Computed values

| Crystal | Theory | Remark | Result |
|---|---|---|---|
| a-In₀.₆₁Si₀.₂₁Ga₀.₁₁W₀.₀₇Ox | r²SCAN+rVV10 | a learned potential made the glass | mean Born charge (Ga) 3.06 e; mean Born charge (In) 3.33 e; mean Born charge (O) -2.04 e; mean Born charge (Si) 3.31 e; mean Born charge (W) 5.87 e |
| a-Ge–Se–S (14 at.% Ge, 36 at.% Se and 50 at.% S) | r²SCAN+rVV10 | a learned potential made the glass | mean Born charge (Ge) 2.43 e; mean Born charge (S) -0.57 e; mean Born charge (Se) -0.17 e |
| amorphous Li₂O/Nb₂O₅-doped TeO₂ (15 mol% Li₂O and 5 mol% Nb₂O₅) | r²SCAN+rVV10 | a learned potential made the glass | mean Born charge (Li) 1.17 e; mean Born charge (Nb) 5.78 e; mean Born charge (O) -2.12 e; mean Born charge (Te) 4.15 e |
| amorphous zirconium hafnium oxynitride (Zr₀.₅₈Hf₀.₄₂O₁.₄₅₅N₀.₃₆₄) | r²SCAN+rVV10 | a learned potential made the glass | mean Born charge (Hf) 4.97 e; mean Born charge (N) -3.31 e; mean Born charge (O) -2.65 e; mean Born charge (Zr) 5.10 e |
| amorphous Al70B25Zr5 oxide | r²SCAN+rVV10 | a learned potential made the glass | mean Born charge (Al) 2.83 e; mean Born charge (B) 2.24 e; mean Born charge (O) -1.81 e; mean Born charge (Zr) 4.52 e |
| amorphous tantalum-oxygen (28.6 at.% Ta and 71.4 at.% O) | r²SCAN+rVV10 | a learned potential made the glass | mean Born charge (O) -2.54 e; mean Born charge (Ta) 6.35 e |
| amorphous Zr50Ti33Bi17 oxide | r²SCAN+rVV10 | a learned potential made the glass | mean Born charge (Bi) 4.45 e; mean Born charge (O) -2.64 e; mean Born charge (Ti) 4.94 e; mean Born charge (Zr) 5.32 e |
| a-Ta₀.₅₂Bi₀.₃₅Ge₀.₁₃Ox | r²SCAN+rVV10 | a learned potential made the glass | mean Born charge (Bi) 4.37 e; mean Born charge (Ge) 3.90 e; mean Born charge (O) -2.48 e; mean Born charge (Ta) 6.05 e |
| a-SiBNH (atomic ratio Si:B:N:H = 23:29:25:23, 1.845 g/cm3) | r²SCAN+rVV10 | a learned potential made the glass | mean Born charge (B) 1.60 e; mean Born charge (H) -0.42 e; mean Born charge (N) -2.29 e; mean Born charge (Si) 0.86 e |
| amorphous P10Te64Se26 | r²SCAN+rVV10 | a learned potential made the glass | mean Born charge (P) 1.28 e; mean Born charge (Se) -1.37 e; mean Born charge (Te) 0.37 e |
| amorphous silicon calcium barium oxynitride (Si₀.₇Ca₀.₂₄Ba₀.₀₆O₀.₄₀₆N₀.₈₆₃) | r²SCAN+rVV10 | a learned potential made the glass | mean Born charge (Ba) 2.74 e; mean Born charge (Ca) 2.40 e; mean Born charge (N) -2.38 e; mean Born charge (O) -2.08 e; mean Born charge (Si) 3.09 e |
| a-Si₀.₅₉B₀.₂₃Ti₀.₁₈Ox | r²SCAN+rVV10 | a learned potential made the glass | mean Born charge (B) 2.31 e; mean Born charge (O) -1.71 e; mean Born charge (Si) 3.44 e; mean Born charge (Ti) 3.67 e |
| a-Hf₀.₃₆Nb₀.₂₉Y₀.₂₉Si₀.₀₆Ox | r²SCAN+rVV10 | a learned potential made the glass | mean Born charge (Hf) 5.08 e; mean Born charge (Nb) 5.74 e; mean Born charge (O) -2.44 e; mean Born charge (Si) 3.52 e; mean Born charge (Y) 3.99 e |
| a-Al₀.₃₉La₀.₃₇Mg₀.₂₄Ox | r²SCAN+rVV10 | a learned potential made the glass | mean Born charge (Al) 2.59 e; mean Born charge (La) 3.94 e; mean Born charge (Mg) 2.00 e; mean Born charge (O) -2.14 e |
| a-Si₀.₇₂La₀.₂₈Ox | r²SCAN+rVV10 | a learned potential made the glass | mean Born charge (La) 3.91 e; mean Born charge (O) -1.85 e; mean Born charge (Si) 3.26 e |
| a-Al₀.₄₇Si₀.₃₅Ti₀.₁₁Ba₀.₀₇Ox | r²SCAN+rVV10 | a learned potential made the glass | mean Born charge (Al) 2.78 e; mean Born charge (Ba) 2.66 e; mean Born charge (O) -1.80 e; mean Born charge (Si) 3.23 e; mean Born charge (Ti) 3.92 e |